Ta3ScN6 (Ibca)
functional: r2SCAN meta-GGA
ΔEf: -1.4 eV atom⁻¹

NbO (P4/m)
functional: r2SCAN meta-GGA
ΔEf: -1.9 eV atom⁻¹
measured: NbO (Pm-3m): formation enthalpy = -406 kJ/mol (298 K)

InIr5 (P2/m), NSP calculation
functional: r2SCAN meta-GGA
ΔEf: 0.0 eV atom⁻¹

AlMn2Ge2 (C2/m)
functional: r2SCAN meta-GGA
ΔEf: -0.1 eV atom⁻¹

Sn36InSi38Sb (P3), NSP calculation
functional: r2SCAN+rVV10
ΔEf: 0.1 eV atom⁻¹

NbCo2SrN3 (Cmc21)
functional: r2SCAN meta-GGA
ΔEf: -0.5 eV atom⁻¹

rhombohedral perovskite AlBiO3
functional: r2SCAN+rVV10
ΔEf: -2.3 eV atom⁻¹

AgCs5S2 (P21/c)
functional: r2SCAN meta-GGA
ΔEf: -0.9 eV atom⁻¹

MoZn3O5 (Cmc21)
functional: r2SCAN meta-GGA
ΔEf: -1.6 eV atom⁻¹

MnMgLi4N4 (Pmmn)
functional: r2SCANh
ΔEf: -0.6 eV atom⁻¹

RhSc2O5 (Pmn21)
functional: r2SCAN meta-GGA
ΔEf: -2.7 eV atom⁻¹

ScAg2SbO5 (Pnna)
functional: r2SCAN+rVV10
ΔEf: -1.7 eV atom⁻¹

SnPO3Cl3 (C2/m)
functional: r2SCAN meta-GGA
ΔEf: -1.7 eV atom⁻¹

SrGaO (C2/m)
functional: r2SCAN meta-GGA
ΔEf: -1.9 eV atom⁻¹

Ni8Ti5Sc3 (Pm-3m)
functional: r2SCAN meta-GGA
ΔEf: -0.4 eV atom⁻¹

AlPtNi (Pnma)
functional: r2SCAN meta-GGA
ΔEf: -0.7 eV atom⁻¹

Co9Mn7B4 (Cmmm)
functional: r2SCAN meta-GGA
ΔEf: -0.2 eV atom⁻¹

CoCO3F (P2/m)
functional: r2SCAN+U+rVV10
ΔEf: -1.4 eV atom⁻¹

Ti3BO (Cmcm)
functional: r2SCAN meta-GGA
ΔEf: -1.5 eV atom⁻¹

ScF3 (Pnna)
functional: r2SCAN meta-GGA
ΔEf: -4.2 eV atom⁻¹
measured: ScF3 (Pm-3m): formation enthalpy = -1629.2 kJ/mol, or -4.2214 eV/atom (298 K)

VCr3Rb3CsCl12 (R-3)
functional: r2SCAN+rVV10
ΔEf: -1.9 eV atom⁻¹

CuLu3O5 (P31m)
functional: r2SCAN meta-GGA
ΔEf: -3.2 eV atom⁻¹

Y5C (C2/m)
functional: r2SCAN meta-GGA
ΔEf: -0.2 eV atom⁻¹

FeTh (I41/amd)
functional: r2SCAN meta-GGA
ΔEf: 0.1 eV atom⁻¹